DFT results

[rev-vdW-DF2] CH3C(CH2)OH adsorbed on the Ni (111) facet: shortest C–Ni bond length between adsorbate and surface = 2.04 Å, max. C-C bond length (adsorbate) = 1.50 Å, d_C–O of the adsorbed species = 1.37 Å
[rev-vdW-DF2] CH2NHC adsorbed on Ni-terminated δ-Ni2Si(100) (axes b < a < c): shortest C–Ni bond length between adsorbate and surface = 1.89 Å, shortest C–Si bond length between adsorbate and surface = 1.97 Å, shortest N–Ni bond length between adsorbate and surface = 1.99 Å, r_max(C–N), adsorbate-internal bonds = 1.49 Å, d_N–H of the adsorbed species = 1.02 Å, d_C–H of the adsorbed species = 1.10 Å
[rev-vdW-DF2] CH3N(C)CH2CH2NCH3 adsorbed on the Al/Ni-terminated NiAl(110) surface: shortest C–Ni bond length between adsorbate and surface = 1.92 Å, shortest C–Al bond length between adsorbate and surface = 2.25 Å, shortest N–Al bond length between adsorbate and surface = 1.94 Å, shortest N–Ni bond length between adsorbate and surface = 2.22 Å, r_max(C–N), adsorbate-internal bonds = 1.47 Å, d_C–C of the adsorbed species = 1.57 Å